DFT results

| Compound | Space group | expt. | Method | Computed band gap [eV] |
|---|---|---|---|---|
| BiSCl (bismuth sulfochloride) | P2_1/m | BiSCl (SbSI type, Pnma): band gap 1.89 eV | r2SCAN+rVV10 | 2.07 |
| ThNi2 | P6/mmm | - | r2SCAN+rVV10 | 0.00 |
| CsLi3F4 | P-62c | - | DD-r2SCANH with spin-orbit coupling | 11.64 |
| Na3MgSbS | P4/nmm | - | HSE06 hybrid DFT | 1.81 |
| Ra3Sc2O6 | Pc | - | HSE06 hybrid DFT | 3.39 |
| K2GeWO6 | Fm-3m | - | HSE06 hybrid DFT | 4.07 |
| CaLu2O4 | Pnma | - | HSE06 hybrid DFT | 5.32 |
| SnSiS3 | Pnma | - | HSE06 hybrid DFT | 2.25 |